Simulation summary

| formula | case | functional | remark | result |
|---|---|---|---|---|
| reduced-density amorphous InGaZnO₄ (ρ = 5.24 g cm⁻³) | O vacancy holding one H (charge 0; as H on metal; the missing O was bonded to 1 In, 1 Ga and 1 Zn; nearest metals Zn at 2.1 Å, Ga at 2.2 Å, In at 2.3 Å, Zn at 2.8 Å and In at 3.0 Å) | HSE06 on r2SCAN geometries | not checked against measurements; a learned potential made the glass; this form is never the stable one in HSE06 | standard deviation of the full EPR spectrum due to In, Ga and H hyperfine splittings 714.0 mT; standard deviation of the complete electron paramagnetic resonance line shape from hyperfine coupling to all indium, gallium and hydrogen nuclei but the single largest contributor 8.2 mT; spin participation ratio (as a fraction of a cell of about 170 atoms) 0.022 |
| amorphous ternary oxide containing indium and gallium in a mole ratio of 1 to 2 | O vacancy (charge +1; the missing O was bonded to 2 Ga; nearest metals Ga at 1.7 Å, Ga at 1.9 Å, Ga at 2.6 Å, In at 3.3 Å and In at 3.6 Å) | LAK on r2SCAN geometries | not checked against measurements; a learned potential made the glass; this form is never the stable one in HSE06 | standard deviation of the full EPR spectrum due to In, Ga and H hyperfine splittings 54.8 mT; standard deviation of the complete electron paramagnetic resonance line shape from hyperfine coupling to all indium, gallium and hydrogen nuclei but the single largest contributor 29.5 mT; spin participation ratio (as a fraction of a cell of about 180 atoms) 0.044 |
| amorphous ternary oxide containing gallium and zinc in a mole ratio of 1 to 1 | O vacancy holding one H (charge 0; as H on metal; the missing O was bonded to 2 Ga and 2 Zn; nearest metals Zn at 1.9 Å, Ga at 2.1 Å, Ga at 2.1 Å, Zn at 2.3 Å and Zn at 3.2 Å) | HSE06 on r2SCAN geometries | not checked against measurements; a learned potential made the glass; this form is never the stable one in HSE06 | standard deviation of the full EPR spectrum due to In, Ga and H hyperfine splittings 17.9 mT; standard deviation of the complete electron paramagnetic resonance line shape from hyperfine coupling to all indium, gallium and hydrogen nuclei but the single largest contributor 2.0 mT; spin participation ratio (as a fraction of a cell of about 160 atoms) 0.038 |
| a-In–Ga–Zn–O with cation ratio In:Ga:Zn = 3:1:1 | O vacancy (charge +1; the missing O was bonded to 2 In, 1 Ga and 1 Zn; nearest metals Ga at 1.6 Å, In at 2.2 Å, In at 2.3 Å, Zn at 2.6 Å and Ga at 3.2 Å) | DFT-r2SCAN | not checked against measurements; a learned potential made the glass; the structure isn't a minimum in HSE06; it may ionize in a larger cell; this form is never the stable one in HSE06 | standard deviation of the full EPR spectrum due to In, Ga and H hyperfine splittings 92.3 mT; standard deviation of the complete electron paramagnetic resonance line shape from hyperfine coupling to all indium, gallium and hydrogen nuclei but the single largest contributor 34.4 mT; spin participation ratio (as a fraction of a cell of about 170 atoms) 0.046 |
| amorphous Ga2O3 | interstitial H (charge 0; as a hydroxyl; nearest metals Ga at 2.4 Å, Ga at 2.6 Å, Ga at 2.6 Å, Ga at 3.2 Å and Ga at 3.2 Å) | HSE06 on r2SCAN geometries | not checked against measurements; a learned potential made the glass; this form is never the stable one in HSE06 | standard deviation of the full EPR spectrum due to In, Ga and H hyperfine splittings 101.0 mT; standard deviation of the complete electron paramagnetic resonance line shape from hyperfine coupling to all indium, gallium and hydrogen nuclei but the single largest contributor 10.5 mT; spin participation ratio (as a fraction of a cell of about 180 atoms) 0.024 |
| a-In–Ga–Zn–O with cation ratio In:Ga:Zn = 1:3:6 | O vacancy (charge +1; the missing O was bonded to 1 Ga and 3 Zn; nearest metals Zn at 1.7 Å, Zn at 2.0 Å, Zn at 2.6 Å, Ga at 2.7 Å and Ga at 3.4 Å) | LAK on r2SCAN geometries | not checked against measurements; a learned potential made the glass; this form is never the stable one in HSE06 | standard deviation of the full EPR spectrum due to In, Ga and H hyperfine splittings 2.6 mT; standard deviation of the complete electron paramagnetic resonance line shape from hyperfine coupling to all indium, gallium and hydrogen nuclei but the single largest contributor 2.1 mT; spin participation ratio (as a fraction of a cell of about 150 atoms) 0.046 |
| amorphous Ga-Zn oxide (Ga:Zn = 1:2) | O vacancy (charge +1; the missing O was bonded to 1 Ga and 2 Zn; nearest metals Ga at 1.9 Å, Zn at 2.2 Å, Zn at 2.3 Å, Zn at 3.3 Å and Zn at 3.4 Å) | DFT-r2SCAN | not checked against measurements; a learned potential made the glass; this form is never the stable one in HSE06 | standard deviation of the full EPR spectrum due to In, Ga and H hyperfine splittings 55.8 mT; standard deviation of the complete electron paramagnetic resonance line shape from hyperfine coupling to all indium, gallium and hydrogen nuclei but the single largest contributor 2.1 mT; spin participation ratio (as a fraction of a cell of about 160 atoms) 0.046 |
| a-In–Ga–Zn–O with cation ratio In:Ga:Zn = 1:3:2 | interstitial H (charge 0; as H on metal; nearest metals Zn at 1.7 Å, Zn at 1.9 Å, Zn at 2.7 Å, In at 2.8 Å and Zn at 2.8 Å) | LAK on r2SCAN geometries | not checked against measurements; a learned potential made the glass; this form is never the stable one in HSE06 | standard deviation of the full EPR spectrum due to In, Ga and H hyperfine splittings 14.6 mT; standard deviation of the complete electron paramagnetic resonance line shape from hyperfine coupling to all indium, gallium and hydrogen nuclei but the single largest contributor 3.6 mT; spin participation ratio (as a fraction of a cell of about 170 atoms) 0.049 |
| a-In–Ga–Zn–O with cation ratio In:Ga:Zn = 1:2:1 | O vacancy holding one H (charge 0; as H on metal; the missing O was bonded to 2 In and 1 Ga; nearest metals Zn at 1.7 Å, Ga at 1.9 Å, In at 2.4 Å, In at 2.5 Å and In at 3.8 Å) | LAK on r2SCAN geometries | not checked against measurements; a learned potential made the glass; it may ionize in a larger cell; this form is never the stable one in HSE06 | standard deviation of the full EPR spectrum due to In, Ga and H hyperfine splittings 223.2 mT; standard deviation of the complete electron paramagnetic resonance line shape from hyperfine coupling to all indium, gallium and hydrogen nuclei but the single largest contributor 110.3 mT; spin participation ratio (as a fraction of a cell of about 170 atoms) 0.038 |
| a-In–Ga–Zn–O with cation ratio In:Ga:Zn = 1:1:4 | interstitial H (charge 0; as H on metal; nearest metals Zn at 1.8 Å, Zn at 1.9 Å, Zn at 2.9 Å, Zn at 2.9 Å and Ga at 3.2 Å) | LAK on r2SCAN geometries | not checked against measurements; a learned potential made the glass; this form is never the stable one in HSE06 | standard deviation of the full EPR spectrum due to In, Ga and H hyperfine splittings 14.3 mT; standard deviation of the complete electron paramagnetic resonance line shape from hyperfine coupling to all indium, gallium and hydrogen nuclei but the single largest contributor 1.3 mT; spin participation ratio (as a fraction of a cell of about 160 atoms) 0.031 |
| a-In–Ga–Zn–O with cation ratio In:Ga:Zn = 2:3:1 | O vacancy (charge +1; the missing O was bonded to 3 In; nearest metals In at 2.0 Å, In at 2.1 Å, In at 2.5 Å, Zn at 3.4 Å and Ga at 3.5 Å) | LAK on r2SCAN geometries | not checked against measurements; a learned potential made the glass; this form is never the stable one in HSE06 | standard deviation of the full EPR spectrum due to In, Ga and H hyperfine splittings 280.8 mT; standard deviation of the complete electron paramagnetic resonance line shape from hyperfine coupling to all indium, gallium and hydrogen nuclei but the single largest contributor 89.6 mT; spin participation ratio (as a fraction of a cell of about 170 atoms) 0.051 |
| a-In–Ga–Zn–O with cation ratio In:Ga:Zn = 4:2:3 | interstitial H (charge 0; as H on metal; nearest metals Zn at 1.8 Å, In at 2.0 Å, Zn at 3.1 Å, In at 3.1 Å and Zn at 3.1 Å) | DFT-r2SCAN | not checked against measurements; a learned potential made the glass; the structure isn't a minimum in HSE06; this form is never the stable one in HSE06 | standard deviation of the full EPR spectrum due to In, Ga and H hyperfine splittings 16.9 mT; standard deviation of the complete electron paramagnetic resonance line shape from hyperfine coupling to all indium, gallium and hydrogen nuclei but the single largest contributor 13.1 mT; spin participation ratio (as a fraction of a cell of about 170 atoms) 0.046 |
| amorphous In-Ga-Zn oxide (In:Ga:Zn = 5:1:6) | O vacancy (charge +1; the missing O was bonded to 1 In, 1 Ga and 2 Zn; nearest metals Ga at 1.6 Å, In at 2.1 Å, Zn at 2.2 Å, Zn at 2.9 Å and Zn at 2.9 Å) | HSE06 on r2SCAN geometries | not checked against measurements; a learned potential made the glass; it may ionize in a larger cell; this form is never the stable one in HSE06 | standard deviation of the full EPR spectrum due to In, Ga and H hyperfine splittings 155.3 mT; standard deviation of the complete electron paramagnetic resonance line shape from hyperfine coupling to all indium, gallium and hydrogen nuclei but the single largest contributor 31.1 mT; spin participation ratio (as a fraction of a cell of about 160 atoms) 0.057 |
| a-In–Ga–Zn–O with cation ratio In:Ga:Zn = 2:1:2 | O vacancy holding one H (charge 0; as H on metal; the missing O was bonded to 1 In, 1 Ga and 1 Zn; nearest metals Ga at 1.8 Å, Zn at 1.9 Å, In at 2.7 Å, Zn at 3.0 Å and Zn at 3.3 Å) | DFT-r2SCAN | not checked against measurements; a learned potential made the glass; it may ionize in a larger cell; this form is never the stable one in HSE06 | standard deviation of the full EPR spectrum due to In, Ga and H hyperfine splittings 669.9 mT; standard deviation of the complete electron paramagnetic resonance line shape from hyperfine coupling to all indium, gallium and hydrogen nuclei but the single largest contributor 26.1 mT; spin participation ratio (as a fraction of a cell of about 160 atoms) 0.033 |
| amorphous ternary oxide containing gallium and zinc in a mole ratio of 2 to 1 | O vacancy (charge +1; the missing O was bonded to 1 Ga and 2 Zn; nearest metals Zn at 1.5 Å, Ga at 2.0 Å, Zn at 2.8 Å, Ga at 3.0 Å and Zn at 3.1 Å) | HSE06 on r2SCAN geometries | not checked against measurements; a learned potential made the glass; this form is never the stable one in HSE06 | standard deviation of the full EPR spectrum due to In, Ga and H hyperfine splittings 28.6 mT; standard deviation of the complete electron paramagnetic resonance line shape from hyperfine coupling to all indium, gallium and hydrogen nuclei but the single largest contributor 1.8 mT; spin participation ratio (as a fraction of a cell of about 170 atoms) 0.042 |
| a-In–Ga–Zn–O with cation ratio In:Ga:Zn = 1:4:1 | O vacancy (charge +1; the missing O was bonded to 3 Ga; nearest metals Ga at 1.7 Å, Ga at 1.9 Å, Ga at 2.6 Å, Zn at 3.4 Å and Ga at 3.4 Å) | LAK on r2SCAN geometries | not checked against measurements; a learned potential made the glass; this form is never the stable one in HSE06 | standard deviation of the full EPR spectrum due to In, Ga and H hyperfine splittings 59.5 mT; standard deviation of the complete electron paramagnetic resonance line shape from hyperfine coupling to all indium, gallium and hydrogen nuclei but the single largest contributor 22.1 mT; spin participation ratio (as a fraction of a cell of about 170 atoms) 0.043 |
| amorphous ternary oxide containing indium and gallium in a mole ratio of 1 to 5 | interstitial H (charge 0; as H on metal; nearest metals Ga at 2.1 Å, Ga at 2.2 Å, Ga at 2.9 Å, Ga at 2.9 Å and In at 3.1 Å) | LAK on r2SCAN geometries | not checked against measurements; a learned potential made the glass; the structure isn't a minimum in HSE06; this form is never the stable one in HSE06 | standard deviation of the full EPR spectrum due to In, Ga and H hyperfine splittings 21.5 mT; standard deviation of the complete electron paramagnetic resonance line shape from hyperfine coupling to all indium, gallium and hydrogen nuclei but the single largest contributor 8.0 mT; spin participation ratio (as a fraction of a cell of about 180 atoms) 0.021 |
| amorphous ternary oxide containing gallium and zinc in a mole ratio of 5 to 1 | O vacancy (charge +1; the missing O was bonded to 3 Ga; nearest metals Ga at 1.9 Å, Ga at 2.1 Å, Ga at 2.2 Å, Zn at 2.9 Å and Ga at 3.0 Å) | DFT-r2SCAN | not checked against measurements; a learned potential made the glass; it may ionize in a larger cell; this form is never the stable one in HSE06 | standard deviation of the full EPR spectrum due to In, Ga and H hyperfine splittings 75.1 mT; standard deviation of the complete electron paramagnetic resonance line shape from hyperfine coupling to all indium, gallium and hydrogen nuclei but the single largest contributor 15.1 mT; spin participation ratio (as a fraction of a cell of about 170 atoms) 0.059 |
| amorphous ternary oxide containing indium and zinc in a mole ratio of 1 to 3 | O vacancy holding two H (charge +1; as two H on metals; the missing O was bonded to 1 In and 3 Zn; nearest metals Zn at 1.9 Å, Zn at 2.1 Å, Zn at 2.2 Å, In at 2.4 Å and Zn at 3.0 Å) | DFT-r2SCAN | not checked against measurements; a learned potential made the glass; the structure isn't a minimum in HSE06; this form is never the stable one in HSE06 | standard deviation of the full EPR spectrum due to In, Ga and H hyperfine splittings 9.7 mT; standard deviation of the complete electron paramagnetic resonance line shape from hyperfine coupling to all indium, gallium and hydrogen nuclei but the single largest contributor 5.1 mT; spin participation ratio (as a fraction of a cell of about 150 atoms) 0.108 |
| amorphous In-Ga-Zn oxide (In:Ga:Zn = 2:1:3) | O vacancy (charge +1) | HSE06 on r2SCAN geometries | not checked against measurements; a learned potential made the glass; such forms are almost never the stable ones; most sites may ionize in a larger cell; some sites aren't minima in HSE06 | second-moment width √M_2 of the whole EPR spectrum from In, Ga and H hyperfine couplings (mean value for 17 sites) 257.3 mT; smallest overall electron spin resonance rms line width due to In, Ga and H hyperfine structure among 17 sites 39.1 mT; square root of the second central moment of the full In, Ga and H EPR hyperfine pattern, maximum over 17 sites 525.2 mT; site-to-site variability (1σ) of the overall EPR envelope width, taken as a standard deviation, from In, Ga and H hyperfine structure (17 sites) 160.8 mT |
| a-In–Ga–Zn–O with cation ratio In:Ga:Zn = 3:1:2 | O vacancy (charge +1; the missing O was bonded to 1 In and 2 Zn; nearest metals In at 2.0 Å, Zn at 2.1 Å, Zn at 2.2 Å, In at 3.3 Å and Ga at 3.5 Å) | DFT-r2SCAN | not checked against measurements; a learned potential made the glass; this form is never the stable one in HSE06 | standard deviation of the full EPR spectrum due to In, Ga and H hyperfine splittings 282.2 mT; standard deviation of the complete electron paramagnetic resonance line shape from hyperfine coupling to all indium, gallium and hydrogen nuclei but the single largest contributor 8.7 mT; spin participation ratio (as a fraction of a cell of about 170 atoms) 0.054 |
| a-In–Ga–Zn–O with cation ratio In:Ga:Zn = 1:1:2 | O vacancy holding one H (charge 0; as H on metal; the missing O was bonded to 1 In, 1 Ga and 2 Zn; nearest metals Zn at 1.9 Å, Ga at 2.0 Å, In at 2.1 Å, Zn at 2.3 Å and Zn at 3.4 Å) | HSE06 on r2SCAN geometries | not checked against measurements; a learned potential made the glass; it may ionize in a larger cell; this form is never the stable one in HSE06 | standard deviation of the full EPR spectrum due to In, Ga and H hyperfine splittings 266.4 mT; standard deviation of the complete electron paramagnetic resonance line shape from hyperfine coupling to all indium, gallium and hydrogen nuclei but the single largest contributor 12.6 mT; spin participation ratio (as a fraction of a cell of about 160 atoms) 0.053 |
| amorphous ternary oxide containing gallium and zinc in a mole ratio of 1 to 5 | O vacancy holding one H (charge 0; as H on metal; the missing O was bonded to 2 Ga and 1 Zn; nearest metals Ga at 1.9 Å, Ga at 2.0 Å, Ga at 2.5 Å, Zn at 2.5 Å and Zn at 3.1 Å) | HSE06 on r2SCAN geometries | not checked against measurements; a learned potential made the glass; this form is never the stable one in HSE06 | standard deviation of the full EPR spectrum due to In, Ga and H hyperfine splittings 74.6 mT; standard deviation of the complete electron paramagnetic resonance line shape from hyperfine coupling to all indium, gallium and hydrogen nuclei but the single largest contributor 1.9 mT; spin participation ratio (as a fraction of a cell of about 150 atoms) 0.042 |